| formula | case | functional | remark | difference in gas-referenced transition-state energy between the covered and clean surfaces (covered − clean) [eV] |
|---|---|---|---|---|
| the reaction MoF6* → MoF5* + F* on Mo(110) precovered with 10.7 F per nm² | 1.12 nm² cell | optB88-vdW//rev-vdW-DF2 | the same calculation in rev-vdW-DF2 missed its lab check on clean surfaces' barriers; the layer has a lower arrangement that the search missed; the layer rearranges into a higher form than its reference, and a lower one may exist; DFT didn't follow the whole path; the clean surface's value is doubtful | 0.58 |